Simulation summary

Task: estimate the r2SCAN meta-GGA result for Co2NiPd (space group P4/nmm).
Answer: bulk modulus B_0 202 GPa

Q: What does r2SCAN+rVV10 give for AgTeSe₃ (space group C2/m)?
A: The ħω_p (intraband, unscreened) is 2.75 eV, the lowest principal unscreened plasma frequency is 0.54 eV, the energy of the lowest plasmon mode is 16.21 eV, the solar absorptivity of the opaque material is 62 %, the visible transmittance T_vis at a film thickness of 10 nm is 40 % and the hyperbolic bandwidth is 0.89 eV.

Task: estimate the r2SCAN meta-GGA result for intermetallic LaIn₃ (space group P6₃/mmc).
Answer: resistivity × MFP, worst axis 26.0 ×10⁻¹⁶ Ω m²

Task: estimate the r2SCAN meta-GGA result for intermetallic CaLaPd₄In₂ (space group P6̄m2).
Answer: ħω_p (intraband, unscreened) 4.92 eV, lowest principal unscreened plasma frequency 3.87 eV, energy of the lowest plasmon mode 10.79 eV, quasi-static Q_LSPR (−ε_1/ε_2) at 633 nm 0.76, solar absorptivity of the opaque material 37 % and visible transmittance T_vis at a film thickness of 10 nm 46 %

Task: estimate the r2SCAN+U result for NiRuSbO₆ (space group P3̄1c).
Answer: hole effective mass in the ab plane 2.6 mₑ and hole effective mass along c 4.8 mₑ

Task: estimate the r2SCAN+U result for BaCoTeO₅ (space group C2/c).
Answer: electron m* at 11° relative to [101̄] 0.49 mₑ, electron effective mass along b 0.51 mₑ and electron m* at 15° relative to [101] 0.52 mₑ

Q: What does r2SCAN meta-GGA give for gallium orthovanadate (space group C2/m)?
A: The modulus of rigidity is 64.4 GPa, the Young's modulus of elasticity is 170 GPa, the Poisson's ratio σ is 0.32, the calculated density is 4.52 g/cm³, the bulk modulus B is 151 GPa and the A_U is 0.33.

Task: estimate the r2SCAN meta-GGA result for TlLa2InO6 (space group P21/c).
Answer: EFG tensor eigenvalue V_zz for In -2.65 ×10²¹ V/m², η_Q(In) 1, In quadrupolar coupling magnitude 49.4 MHz and highest-frequency In NQR line 7.53 MHz

Q: What does r2SCAN+rVV10 shifted to the HSE06 gap give for Al2SbP (space group P-4m2)?
A: The ordinary-ray index of refraction at a wavelength of 589 nm is 3.27 and the refractive index n_c at 589 nm is 3.31.

Q: What does r2SCAN+rVV10 give for C₂₆H₁₈Mn₄N₂₀O₁₀ (space group P1̄)?
A: The unscreened plasma frequency is 0.40 eV, the rms electron group velocity at E_F is 0.62 ×10⁵ m/s, the λ × ρ_0 is 318 ×10⁻¹⁶ Ω m², the smallest intraband plasma frequency is 0.04 eV, the ħω_p (max) is 0.63 eV and the figure of merit ρλ along the optimal transport axis is 149 ×10⁻¹⁶ Ω m².

Q: What does r2SCAN meta-GGA give for YbP5 (space group P21/m) (remark: metallic, and in good metals electrons carry most of the heat)?
A: The Pugh's ratio B/G is 1.43, the speed of longitudinal sound waves is 4.70 km/s, the transverse sound velocity is 2.83 km/s, the mean sound speed is 3.13 km/s, the characteristic Debye temperature Θ is 342 K and the minimal lattice thermal conductivity (k_min) is 0.78 W/(m·K).

Q: What does r2SCAN+rVV10 give for Cs₄Fe₂S₅ (cesium iron sulfide) (space group P1̄)?
A: The C24 is -0.7 GPa, the C25 is -4.9 GPa, the C26 is 2.4 GPa, the C34 is 5.5 GPa, the C35 is -2.2 GPa and the C36 is 4.5 GPa.

Q: What does r2SCAN+rVV10 give for C17H18N2O (space group P21)?
A: The computed direct band gap is 4.02 eV.

Task: estimate the r2SCAN+U result for LiVF₃ (lithium vanadium fluoride) (space group R3c).
Answer: 300 K effective density of valence-band states N_V 5.3e+20 cm^-3 and splitting between the top valence band and the next same-spin band 0.04 eV

Q: What does r2SCAN meta-GGA give for YRhAs (yttrium rhodium arsenide) (space group Pnma)?
A: The formation enthalpy is -1.23 eV per atom.

Task: estimate the r2SCAN meta-GGA result for BaCaAuSi₃ (barium calcium gold silicide) (space group Fmmm).
Answer: C44 21.7 GPa, C55 62.7 GPa and C66 39.4 GPa

Q: What does r2SCAN+U give for YFeGe2O7 (space group C2/m)?
A: The average Bader volume of Y is 12.9 Å^3, the average Bader volume of Fe is 8.0 Å^3, the average Bader volume of Ge is 7.5 Å^3 and the average Bader volume of O is 14.3 Å^3.

Task: estimate the r2SCAN meta-GGA result for VMn₂B₄ (vanadium manganese boride) (space group Immm).
Answer: real relative permittivity (n² − k²) at 633 nm 2.9 and ε_2 at 633 nm 23

Task: estimate the r2SCAN meta-GGA result for intermetallic ScPd₂Au (space group P4/mmm).
Answer: N(E_F) with SOC 0.19 per eV per atom

Task: estimate the r2SCAN+U result for AlVO3 (space group P21/m).
Answer: C11 340 GPa, C12 76.4 GPa, C13 49.2 GPa, C22 280 GPa, C23 92.8 GPa and C33 259 GPa

Task: estimate the HSE06 hybrid DFT result for CsPb(CO₃)₂ (space group C2/c).
Answer: bandgap calculated with spin–orbit coupling (SOC) 0.00 eV

Q: What does r2SCAN+rVV10 give for K₃NaZr₂Te₆ (potassium sodium zirconium telluride) (space group C2/m)?
A: The electron density-of-states effective mass is 4.1 mₑ, the effective density of states for electrons at room temperature is 2e+20 cm^-3, the energy difference between the first and second conduction bands is 0.01 eV, the hole effective mass m_p* is 0.53 mₑ, the DOS effective mass m*_DOS (holes) is 0.79 mₑ and the 300 K effective density of valence-band states N_V is 1.8e+19 cm^-3.

Q: What does r2SCAN+U+rVV10 shifted to the HSE06 gap give for CoTa₂F₁₂ (cobalt tantalum fluoride) (space group P1̄)?
A: The direct-transition absorption onset at α = 1 × 10⁴ cm⁻¹ is 5.69 eV, the computed onset–gap separation (E_onset − E_gap) is 0.61 eV, the direct-transition absorption onset at α = 10 × 10⁴ cm⁻¹ is 7.04 eV, the absorption coefficient at 589 nm from direct transitions is 0.00 per μm and the η_max of an ideal 0.5 μm thick solar cell (direct transitions only) is 0.0 %.

Q: What does r2SCAN+rVV10 give for C₂₈H₁₈Br₄CoF₂N₂O₂ (space group C2)?
A: The magnetic moment is 0.05 μ_B/atom.

Task: estimate the r2SCAN+rVV10 shifted to the HSE06 gap result for EuAl2Se2S2 (space group Cccm).
Answer: long-wavelength index of refraction 2.12, electronic part of the relative permittivity (ε_el) 4.51, RI at 589 nm 2.18, long-wavelength Δn 0.071, birefringence (λ = 589 nm) 0.073 and Abbe number (ν_d) 25

Task: estimate the r2SCAN meta-GGA result for Sr3Pd7Sn2 (space group R-3m).
Answer: minimum Pd–Sn interatomic distance 2.67 Å, first-neighbor distance r(Pd–Pd) 2.77 Å, minimum Sr–Pd interatomic distance 3.28 Å and minimum Sr–Sn interatomic distance 3.35 Å

Task: estimate the r2SCAN+U result for AgMn₃(CO₃)₄ (space group R32).
Answer: number of electrons in occupied 4d states per Ag atom 9.9, mean energy of the filled silver 4d states measured from the Fermi level -1.46 eV, number of electrons in occupied 3d states per Mn atom 5.1, mean energy of the filled manganese 3d states measured from the Fermi level -2.89 eV, number of electrons in occupied 2p states per C atom 1.4 and mean energy of the filled carbon 2p states measured from the Fermi level -7.41 eV

Task: estimate the r2SCAN + spin-orbit coupling result for Ti₅CoAs₂ (titanium cobalt arsenide) (space group I4/mcm).
Answer: magnetic anisotropy energy density -0.43 MJ/m³, magnetic anisotropy energy (MAE) -0.33 meV per magnetic atom and spin magnetization μ₀M 0.17 T

Q: What does r2SCAN meta-GGA give for V6MnAl (space group Amm2)?
A: The unscreened plasma frequency is 3.08 eV, the rms electron group velocity at E_F is 2.24 ×10⁵ m/s, the λ × ρ_0 is 13.0 ×10⁻¹⁶ Ω m², the smallest intraband plasma frequency is 2.66 eV, the ħω_p (max) is 3.58 eV and the figure of merit ρλ along the optimal transport axis is 9.83 ×10⁻¹⁶ Ω m².

Q: What does r2SCAN shifted to the HSE06 gap give for Sm3InS6 (space group Pnnm)?
A: The a-axis refractive index at 589 nm is 2.85, the refractive index at 589 nm for light polarized along b is 2.98 and the refractive index n_c at 589 nm is 2.89.

Q: What does r2SCAN meta-GGA give for LiAc4CuO8 (space group Cmmm)?
A: The modulus of rigidity is 49.6 GPa, the Young's modulus of elasticity is 130 GPa, the Poisson's ratio σ is 0.31, the calculated density is 8.26 g/cm³, the bulk modulus B is 114 GPa and the A_U is 0.91.

Task: estimate the r2SCAN+U result for Cu₂NiF₆ (copper nickel fluoride) (space group C2/c).
Answer: largest spin magnetic moment in an atom-centered sphere 1.74 Bohr magnetons and energy of the lowest competing magnetic order relative to the lowest altermagnetic order -9.5 meV per magnetic atom